SCAN predicts that BaPb4SnS6 in C2/m (remark: doubtful: it includes the strain energy of another functional's geometry) has an alloy formation enthalpy from the C2/m parent compounds Ba5SnS6 and Pb5SnS6 of 4.930 meV per atom. PET-MAD-S 1.6 (machine-learned potential) predicts that SnPb3Ba2S6 in C2 (remark: doubtful: the cell and its end members may not have kept one structure) has an alloy formation enthalpy from the C2/m parent compounds Ba5SnS6 and Pb5SnS6 of -0.697 meV per atom. ωB97X predicts that SnPb2Ba3S6 in C2 (remark: doubtful: it includes the strain energy of another functional's geometry) has an alloy formation enthalpy from the C2/m parent compounds Ba5SnS6 and Pb5SnS6 of -21.91 meV per atom.